First-principles data

## orthorhombic Cd2GeO4 (space group Fddd)
r2SCAN results
nearest neighbours (Ge–O): 1.76 Å
nearest neighbours (Cd–O): 2.20 Å

## monoclinic BiCuRuO5 (space group C2/c)
r2SCAN results
nearest neighbours (Ru–O): 1.80 Å
nearest neighbours (Cu–O): 1.90 Å
nearest neighbours (Bi–O): 2.16 Å

## tetragonal Fr3PtH5 (space group P4/mbm)
r2SCAN+rVV10 results
nearest neighbours (Pt–H): 1.65 Å
nearest neighbours (Fr–H): 2.98 Å

## cubic BiCu3Mn4O12 (space group Im-3)
r2SCAN+U results
nearest neighbours (Mn–O): 1.93 Å
nearest neighbours (Cu–O): 1.96 Å
nearest neighbours (Bi–O): 2.57 Å

## orthorhombic RbFeCl4 (space group Pnma)
r2SCAN+U+rVV10 results
nearest neighbours (Fe–Cl): 2.20 Å
nearest neighbours (Rb–Cl): 3.28 Å

## orthorhombic La2Pd3Zn (space group Fmmm)
r2SCAN results
nearest neighbours (Pd–Zn): 2.50 Å
nearest neighbours (La–Pd): 3.13 Å

## hexagonal Er3BeCrS7 (space group P6_3)
r2SCAN results
nearest neighbours (Be–S): 2.10 Å
nearest neighbours (Cr–S): 2.39 Å
nearest neighbours (Er–S): 2.64 Å

## MnNi2RhN (space group P4/mmm)
r2SCAN results
nearest neighbours (Ni–N): 1.88 Å
nearest neighbours (Mn–N): 1.95 Å
nearest neighbours (Mn–Rh): 2.66 Å

## V3Cr2Au (space group P4/mmm)
r2SCAN results
nearest neighbours (V–Cr): 2.53 Å
nearest neighbours (V–Au): 2.76 Å

## Li4CuZnGa2 (space group P-4m2)
r2SCAN results
nearest neighbours (Cu–Ga): 2.57 Å
nearest neighbours (Li–Ga): 2.57 Å
nearest neighbours (Li–Li): 2.58 Å
nearest neighbours (Li–Zn): 2.64 Å

## orthorhombic FrZnMnF6 (space group Imma)
r2SCAN+U results
nearest neighbours (Mn–F): 1.87 Å
nearest neighbours (Zn–F): 1.94 Å
nearest neighbours (Fr–F): 3.10 Å

## Cs2IrTe3O12 (space group C2/m)
r2SCAN results
nearest neighbours (Te–O): 1.89 Å
nearest neighbours (Ir–O): 1.96 Å
nearest neighbours (Cs–O): 3.05 Å

## cubic CaAg4Au (space group F-43m)
r2SCAN results
nearest neighbours (Ag–Ag): 2.75 Å
nearest neighbours (Ag–Au): 3.23 Å
nearest neighbours (Ca–Ag): 3.23 Å

## hexagonal LaPdIn (space group P-62m)
r2SCAN results
nearest neighbours (Pd–In): 2.82 Å
nearest neighbours (La–Pd): 3.13 Å

## orthorhombic ordered InBr0.25Cl0.75 (space group Pmn2_1)
r2SCAN+rVV10 results
nearest neighbours (In–Cl): 2.82 Å
nearest neighbours (In–Br): 2.94 Å

## monoclinic Rb3PO4·7H2O (space group P2_1)
r2SCAN results
nearest neighbours (H–O): 0.97 Å
nearest neighbours (P–O): 1.54 Å
nearest neighbours (Rb–O): 2.80 Å

## Mn2Pd6Sb (space group C2/m)
r2SCAN results
nearest neighbours (Mn–Pd): 2.59 Å
nearest neighbours (Pd–Sb): 2.71 Å

## tetragonal CaAg8Al4 (space group I4/mmm)
r2SCAN results
nearest neighbours (Al–Al): 2.68 Å
nearest neighbours (Ag–Al): 2.69 Å
nearest neighbours (Ca–Ag): 3.20 Å

## triclinic Fe10O11 (space group P-1)
r2SCAN+U results
nearest neighbours (Fe–O): 2.02 Å

## tetragonal La2Ir3CuGa4 (space group P-4m2)
r2SCAN results
nearest neighbours (Cu–Ga): 2.49 Å
nearest neighbours (Ir–Ga): 2.49 Å
nearest neighbours (La–Ir): 3.26 Å

## RbNi2F6 (space group Fd-3m)
r2SCAN+U results
nearest neighbours (Ni–F): 1.92 Å
nearest neighbours (Rb–F): 3.06 Å

## orthorhombic V12MoSi3 (space group Pmmm)
r2SCAN results
nearest neighbours (V–V): 2.28 Å
nearest neighbours (V–Si): 2.59 Å
nearest neighbours (V–Mo): 2.63 Å

## Na2Ni(CO3)2 (space group R-3)
r2SCAN+U results
nearest neighbours (C–O): 1.29 Å
nearest neighbours (Ni–O): 2.07 Å
nearest neighbours (Na–O): 2.29 Å

## monoclinic Ni2IrCu2Zn2 (space group C2/m)
r2SCAN results
nearest neighbours (Cu–Zn): 2.53 Å
nearest neighbours (Ni–Ir): 2.53 Å

## rhombohedral Rb7N12Cl (space group R-3)
r2SCAN results
nearest neighbours (N–N): 1.17 Å
nearest neighbours (Rb–N): 2.95 Å
nearest neighbours (Rb–Cl): 3.34 Å

## tetragonal TiPtAu (space group P4/nmm)
r2SCAN results
nearest neighbours (Ti–Pt): 2.67 Å
nearest neighbours (Pt–Au): 2.74 Å

## C8H7Br3N2O3 (space group P-1)
r2SCAN+rVV10 results
nearest neighbours (H–O): 0.97 Å
nearest neighbours (H–N): 1.01 Å
nearest neighbours (C–H): 1.09 Å
nearest neighbours (C–O): 1.21 Å
nearest neighbours (C–N): 1.35 Å
nearest neighbours (C–C): 1.38 Å

## orthorhombic Ca4PdAg3 (space group Pmm2)
r2SCAN results
nearest neighbours (Pd–Ag): 2.80 Å
nearest neighbours (Ag–Ag): 2.81 Å
nearest neighbours (Ca–Pd): 3.03 Å
nearest neighbours (Ca–Ag): 3.10 Å

## YMg2Cu2 (space group I4/mmm)
r2SCAN results
nearest neighbours (Cu–Cu): 2.36 Å
nearest neighbours (Mg–Cu): 2.70 Å
nearest neighbours (Y–Cu): 3.10 Å

## hexagonal Mg14NbSb (space group P-6m2)
r2SCAN results
nearest neighbours (Mg–Nb): 3.06 Å
nearest neighbours (Mg–Mg): 3.08 Å
nearest neighbours (Mg–Sb): 3.14 Å

## orthorhombic Sr3Ni4As4 (space group Immm)
r2SCAN results
nearest neighbours (Ni–As): 2.31 Å
nearest neighbours (Sr–As): 3.11 Å
nearest neighbours (Sr–Ni): 3.14 Å

## La4GaTeSe2 (space group P2/m)
r2SCAN+rVV10 results
nearest neighbours (La–Se): 3.05 Å
nearest neighbours (La–Ga): 3.08 Å
nearest neighbours (La–Te): 3.19 Å